| Formula | Case | Method | Remark | Result |
|---|---|---|---|---|
| a free-standing (001) film of 6 cation layers cut from monoclinic (P21/c) Hf0.5Zr0.5O2 | Hf and Zr in alternate planes, with 3 H2O taken up on each face per 27 Å² cell | HSE06 on r²SCAN+rVV10 geometries | the same calculation in r2SCAN+rVV10 missed its lab check | surface energy (mean of both faces, relative to the crystal and free H2O at 0 K) -0.2 J/m²; energy change from the bare film (per H2O taken up, negative if favorable) -0.984 eV |
| freestanding (-101)-oriented monoclinic HfO2 (P21/c) thin film with a thickness of 8 cation layers | pristine surfaces, ε_biaxial = -3% | r²SCAN+rVV10 | not checked against measurements | surface energy (mean of both faces, relative to the equally strained crystal) 1.8 J/m²; energy relative to the bulk monoclinic (P21/c) phase without strain 528.4 meV per cation; energy of the equally strained crystal that it was cut from relative to the bulk monoclinic (P21/c) phase without strain 71.7 meV per cation; magnitude of the difference between its faces' vacuum levels 0.00 eV |
| freestanding ZrO2 membrane with (112) faces and 8 cation layers, derived from the tetragonal P42/nmc polymorph | indexed with a = 3.6 Å, b = 3.6 Å, c = 5.2 Å, coverage of 1 HF per 37 Å² on each surface | one-shot HSE06 on r²SCAN+rVV10 orbitals and geometries | not checked against measurements; it may have no barrier to the lower form; only metastable | surface energy (mean of both faces, relative to the crystal and free HF at 0 K) 0.4 J/m²; energy relative to the bulk monoclinic (P21/c) phase and free HF at 0 K 203.8 meV per cation; energy change from the bare film (per HF taken up, negative if favorable) -2.849 eV |